{"compound": "gas-phase dissociative ionization e⁻ + CoCp(CO)(OH2) → CoCp(OH2)⁺ + CO + 2 e⁻", "method": "r2SCAN-D4//ωB97X-D3(BJ)", "remark": "not checked against measurements; a ground state's spin is unsure", "minimum energy thermochemically required for the reaction at 0 K [eV]": 7.86}
{"compound": "gas-phase dissociative ionization e⁻ + MnCp(CO)(OH2) → MnCp(OH2)⁺ + CO + 2 e⁻", "method": "r2SCAN-D4//ωB97X-D3(BJ)", "remark": "not checked against measurements; a ground state's spin is unsure", "minimum energy thermochemically required for the reaction at 0 K [eV]": 6.42}
{"compound": "(111) face of bare palladium", "system": "ordered monolayer of the thiol C8H18S (R-SH → RS* + ½ H2, R = octyl), 5.09 molecules/nm², 1 per cell", "method": "rev-vdW-DF2", "remark": "r2SCAN+rVV10's magnetism here may be an artefact", "number of tail bonds in the gauche conformation [per cell]": 0, "⟨N_bonds⟩ (molecule–surface) [per molecule]": 3, "mean bonding distance between sulfur in the molecule and palladium in the surface [Å]": 2.40}
{"compound": "(101)-oriented α-cristobalite SiO2 with a single-silanol surface concentration of 4.9 × 10¹⁴ cm⁻²", "system": "N atom (in C4H12NO3Si; bonded to 2 C and Si) of the adsorbed product of the step O-SiH2(NEt2)* + O3 → O-SiH2(NEtCHMe-OOOH)* (earlier: SiH2(NEt2)2 binds at O-H and loses NEt2 as HNEt2), 0.61 nm⁻² coverage", "method": "PBEsol ΔSCF on r2SCAN+rVV10 geometries", "remark": "its lab check passed, but had no case like this; the product may have lower forms", "N 1s binding energy (referenced to the vacuum level of the adsorbate-free surface, calibrated to one measured line) [eV]": 404.55}
{"compound": "dinickel silicide", "space_group": "#62", "system": "Sc diffusion via vacancies, substitutional on the Ni site, paired with a Ni vacancy, b < a < c setting, chemical potentials limited by the elemental phases or spontaneous vacancy formation, competing compounds neglected", "method": "optB86b-vdW on r2SCAN geometries", "remark": "the same calculation in r2SCAN missed its lab check; diffusion in real samples may be far faster", "Ea for diffusion, equilibrium cv, Ni-rich [eV]": 2.67, "Ea for diffusion, equilibrium cv, Si-rich [eV]": 1.86}
{"compound": "clean GaAs(110) with its in-plane lattice constants changed by −3.0%", "system": "reaction AsH3(g) → AsH2* + H* (dissociative adsorption; AsH2 goes to the Ga atom and H to the As atom) at two bonded surface atoms (bare Ga and bare As), 1.27 nm² simulation cell", "method": "transition-state theory on HSE06-D3(BJ)//r2SCAN+rVV10", "remark": "r2SCAN+rVV10 missed its lab check on barriers", "log10 r (r in s⁻¹ per free site), from the gas phase at 1 Torr and 400 °C": -0.8, "log10 r (r in s⁻¹ per free site), from the gas phase at 1 Torr and 550 °C": -0.1, "log10 r (r in s⁻¹ per free site), from the gas phase at 1 Torr and 700 °C": 0.4, "log₁₀ of the first-order rate constant for reaction from the adsorbed state, in s⁻¹, at 400 °C": 3.9, "log₁₀ of the first-order rate constant for reaction from the adsorbed state, in s⁻¹, at 550 °C": 5.5, "log₁₀ of the first-order rate constant for reaction from the adsorbed state, in s⁻¹, at 700 °C": 6.6}
{"compound": "rutile (titanium dioxide)", "system": "Mg substitutional on Ti, total spin moment of 1 μB in the -1 charge state and 0 μB in the -2 charge state", "method": "HSE06", "remark": "one charge is never the lowest (negative U); depends on the cell's size; such values missed their lab check", "effective phonon energy at charge -1, -1/-2 configuration coordinate [meV]": 28, "structural relaxation energy of the q = -2 state from the atomic positions of the q = -1 state [eV]": 1.52, "Huang–Rhys factor in charge state -2, starting from the geometry of charge state -1": 42, "effective phonon energy at charge -2, -1/-2 configuration coordinate [meV]": 32, "spectral width of the emission at T = 0 K (e⁻ capture, initial q = -1) [eV]": 0.55}
{"compound": "gaseous NbCl5(PMe3)", "system": "name: pentachloro(trimethylphosphine)niobium", "method": "ωB97M-V//ωB97X-D3(BJ)", "Cl(3p) character of the hole left by vertical ionisation [%]": 38, "P(3p) character of the hole left by vertical ionisation [%]": 35, "C(2p) character of the hole left by vertical ionisation [%]": 8, "Nb(4d) character of the hole left by vertical ionisation [%]": 6, "P(3s) character of the hole left by vertical ionisation [%]": 6, "H(1s) character of the hole left by vertical ionisation [%]": 5}